{"compound": "H4FeO2Cl2", "space_group": "C2/m", "system": "+3% uniaxial strain along [001]", "method": "DFT (PBEsol)", "maximum site-projected spin moment [Bohr magnetons]": 3.540, "uniaxial stress σ (positive in tension) [GPa]": 0.979}
{"compound": "Ni5PdB2", "space_group": "Immm", "method": "hybrid DFT (HSE06)", "mean atomic volume [A^3/atom]": 10.1}
{"compound": "NbSeS", "space_group": "R-3m", "method": "r2SCAN+D3(BJ)", "mean atomic volume [A^3/atom]": 21.0}
{"compound": "InHf4MgC2", "space_group": "P-6m2", "method": "PET-OMat-S (machine-learned potential)", "mean atomic volume [A^3/atom]": 18.0}